Computed values

ordered In$_{1.5}$Al$_{1.5}$NAs$_{2}$ in No. 156 | optB88-vdW | calculated electronic band gap 0.00 eV
Mo1 Ru5 in No. 65 | GGA-PBEsol (remark: doubtful: two programs disagree under PBEsol) | extinction coefficient κ (λ = 589 nm) 5.410 | extinction coefficient κ (λ = 193 nm) 2.589
Bi2 Cu1 K1 O2 Se2 in No. 115 | LAK | mean atomic volume 21.3 Å³ per atom
Al6Si5 in R-3c, -1% uniaxial strain along [0001] | MVS | directionally averaged hole effective mass (harmonic mean) 0.380 m0